First-principles data

According to DD-r²SCAN, a gold interstitial defect in beta-silicon nitride (net magnetization 1 μB (q = -2), 0 μB (q = -3)) (remark: one charge is never the lowest (negative U)) has a ΔQ (-2/-3) of 1.42 amu^½ Å and a largest single-atom relaxation between charge states -2 and -3 of 0.13 Å. At the HISS level, a substitutional cobalt impurity at the zirconium site in m-zirconia (net magnetization 4 μB (q = -1), 3 μB (q = -2)) shows a ΔQ (-1/-2) of 2.02 amu^½ Å and a largest single-atom relaxation between charge states -1 and -2 of 0.19 Å. According to HISS, a substitutional manganese impurity at the gallium site in gallium nitride (net magnetization 4 μB (q = 0), 5 μB (q = -1)) has a ΔQ (0/-1) of 1.24 amu^½ Å and a largest single-atom relaxation between charge states 0 and -1 of 0.17 Å. At the hybrid DFT (HSE06) level, Co on Ge's site in diamond-cubic Ge in Fd-3m (net spin 0 μB at charge +1 and 1 μB at charge 0) (remark: may be a broken-symmetry spin state; one charge would lose its carrier to a band; this level is far from its measurements) shows a ΔQ (+1/0) of 0.88 amu^½ Å and a largest single-atom relaxation between charge states +1 and 0 of 0.02 Å. At the HISS level, a substitutional calcium impurity at the aluminum site in aluminum nitride (net magnetization 2 μB (q = +1), 1 μB (q = 0)) shows a ΔQ (+1/0) of 1.47 amu^½ Å and a largest single-atom relaxation between charge states +1 and 0 of 0.14 Å. At the HISS level, a chromium substitutional in silicon (net magnetization 2 μB (q = 0), 3 μB (q = -1)) (remark: may be a broken-symmetry spin state) shows a ΔQ (0/-1) of 2.14 amu^½ Å and a largest single-atom relaxation between charge states 0 and -1 of 0.17 Å. At the HISS level, N on O's site in beta-Ga2O3 in C2/m (on the O site with 3 Ga neighbours at a mean 1.91 Å, net spin 1 μB at charge +4 and 0 μB at charge +3) (remark: it has rearranged away from the named sites; the same atoms are lower as another defect; one charge is never the lowest (negative U); the spin is unsure) shows a ΔQ (+4/+3) of 3.27 amu^½ Å and a largest single-atom relaxation between charge states +4 and +3 of 0.32 Å. At the DFT (r2SCAN) level, Al on Ga's site next to a vacancy of O in InGaZnO4 in P2/m (with its cations ordered, on the O site with 2 Ga + 2 Zn neighbours at a mean 1.99 Å, net spin 1 μB at charge +1 and 0 μB at charge 0, in a metastable form at charge +1) (remark: one charge is never the lowest (negative U); the pair isn't bound at some charges) shows a ΔQ (+1/0) of 4.76 amu^½ Å and a largest single-atom relaxation between charge states +1 and 0 of 0.29 Å.